At the r²SCAN level, Hf2Pd2In (space group P4/mbm) shows a centre of the filled Pd d states of -4.13 eV.